DFT results

GaAlP2 (P-4m2), neutral Ga-on-P antisite, 32-atom cell, from the pure elements
functional: PET-OMat-S (machine-learned potential)
formation energy: 3.00 eV

Ca3P2O8 (R-3m), neutral O vacancy (2-fold site), 52-atom cell
functional: PBEsol
calculated widest gap near the Fermi level: 4.181 eV
calculated gap between filled and empty levels: 4.181 eV

stishovite (SiO2) (P42/mnm), neutral Si vacancy, 48-atom cell
functional: PBEsol+D3(BJ)
remark: doubtful: the moment doesn't fit the electron count, so bands are partly filled on this k-mesh
net spin moment of the cell: 2.967 μB
largest spin moment on one atom: 0.252 μB

PtPd2Ni (R3m)
functional: PBEsol
remark: doubtful
density of states within about 0.4 eV of the Fermi level: 1.366 states/eV per atom

Hf2CN (P-3m1), (10-10) surface, 5.4 Å film
functional: PET-OMAD-S (machine-learned potential)
surface energy: 2.25 J/m²

(11-20) InAlPSb surface (P3m1), d_slab = 8.5 Å
functional: PBE+D3(BJ)
ionization potential: 4.87 eV

(10-10) hcp Ru surface, d_slab = 7.0 Å
functional: PBEsol
work function: 4.91 eV
lab value: work function = 4.6 eV (single crystal, (10-10) face, recommended from several methods)

MnFe2Ni (P4/mmm)
functional: LDA
remark: doubtful
lattice constant a: 2.410 Å
lattice constant c: 6.912 Å
density: 9.319 g/cm³
mean distance to the nearest neighbour: 2.404 Å
shortest distance between two atoms: 2.402 Å